At the PBEsol on HSE06 geometries level, Ir_i in monoclinic HfO2 (space group P21/c, #14) (charge +2, spin 1/2, about Ci symmetry, nucleus: Hf with 7 O at 2.04 to 2.26 Å, 3.78 Å from the atom with the most spin, mean of 2 alike) (remark: hardly checked against measurements for such a metal; the isotropic part lacks core polarization) shows a ¹⁷⁷Hf Fermi contact hyperfine interaction of -1.92 MHz and a dipolar ¹⁷⁷Hf hyperfine coupling constant T (A∥ = a_iso + 2T) of -0.11 MHz. According to r²SCAN on HSE06 geometries, Al_Zr–W_Hf in ordered Hf0.5Zr0.5O2 (space group Pc, #7) (polar orthorhombic phase, Hf and Zr in alternate (001) planes, charge -1, spin 1, about C1 symmetry, nucleus: Hf with 7 O at 2.05 to 2.25 Å, 3.53 Å from the atom with the most spin) (remark: hardly checked against measurements for such a metal; the isotropic part lacks core polarization) has a ¹⁷⁷Hf Fermi contact hyperfine interaction of 4.51 MHz and a dipolar ¹⁷⁷Hf hyperfine coupling constant T (A∥ = a_iso + 2T) of 0.29 MHz.